DFT results

formula	case	method	remark	polar displacement in the film's middle as a share of the bulk's (along the bulk's direction) [%]	polar displacement of the cations relative to the anions in the film's middle (in-plane magnitude) [Å]	polar displacement of the cations relative to the anions in the film's middle (toward the positive face) [Å]
Pca2_1 ZrO2 (111) slab in vacuum (5 cation layers)	polar axis c, at -3% biaxial strain, with 1 × (OH⁻ added on the positive face and H⁺ added on the negative face) per 43 Å² cell	r2SCAN+rVV10	not checked against measurements	100	0.242	0.197